Calculated properties

DFT-HSE06 run on Ba₂SrFeO₆ (barium strontium iron oxide) [I4/m, tetragonal], sulfur substituting for oxygen (site 1 of 2), site fraction 1/24 finished: density of states N(E) averaged over approximately E_F ± 0.4 eV = 0.111 states/eV per atom, spin polarisation near the Fermi level = -96.98 %, total magnetic moment per cell = 16 μ_B, largest atomic spin magnetic moment = 2.649 μ_B
DFT-HSE06 run on Hf2PdCu2 [P4/mbm] finished: density of states N(E) averaged over approximately E_F ± 0.4 eV = 0.591 states/eV per atom
AM05 run on La-Sc-Ti-Ir compound LaScTiIr₂ [I4̄m2, tetragonal], zirconium substituting for scandium, site fraction 1/5 (remark: doubtful: the average over energy may be far from the value at the Fermi level itself, and can even change the other way) finished: density of states N(E) averaged over approximately E_F ± 0.4 eV = 0.914 states/eV per atom
rVV10 run on L10 TaIr, neutral hydrogen in an interstitial position, 32-atom supercell finished: density of states N(E) averaged over approximately E_F ± 0.4 eV = 0.710 states/eV per atom
DFT-PBEsol run on C15 TiCr₂, beryllium substituting for chromium, site fraction 1/16 finished: density of states N(E) averaged over approximately E_F ± 0.4 eV = 0.835 states/eV per atom
DFT-PBEsol run on Sc₁₀In₃Te₃ (scandium indium telluride) [P6̄2m, hexagonal] finished: density of states N(E) averaged over approximately E_F ± 0.4 eV = 0.849 states/eV per atom
SCAN+rVV10 run on La₃Pd₅Si (lanthanum palladium silicide) [C2/m, monoclinic], copper substituting for palladium (12-fold site), site fraction 1/20 finished: density of states N(E) averaged over approximately E_F ± 0.4 eV = 0.473 states/eV per atom
DFT-HSE06 run on AuIn2 [Fm-3m] (remark: doubtful) finished: density of states N(E) averaged over approximately E_F ± 0.4 eV = 0.275 states/eV per atom